Calculated properties

When SrTlVF6 (space group P-31c) is calculated with PBE+U, the net magnetic moment μ is 0.22 Bohr magnetons per atom. When CN3Zr6 (space group R3, rhombohedral) is calculated with DFT (r2SCAN), the cell volume per atom is 14.7 Å³/atom. We ran DFT (LDA) on rock-salt OZn (space group Fm-3m, cubic) and found that its theoretical lowest direct bandgap is 2.533 eV. Experimentally, OZn (P63mc) has a band gap of 3.44 eV. We ran DFT (LDA) on ZrTi2Nb2N5 (space group R3m) and found that its theoretical band-gap energy is 0.00 eV.